[Zr(C<sub>3</sub>H<sub>6</sub>NO<sub>3</sub>)(OH)<sub>3</sub>(H<sub>2</sub>O)] (solvent: water), distorted octahedral, singlet, ligand bound by 1 amine N and 1 carboxyl O, protonated at alcohol O; ligand, in any protonation state: L-serinate by ωB97M-V/SMD//B3LYP-D4 with no outer waters => WBI of the Zr–O bond to the ligand's carboxyl group 0.47, WBI of the Zr–N bond to the ligand's amino group 0.31, smallest Zr–O(hydroxide) Wiberg bond index (WBI) 0.85, max. WBI(Zr–OH) 0.86, Zr–O(water) Wiberg bond order 0.29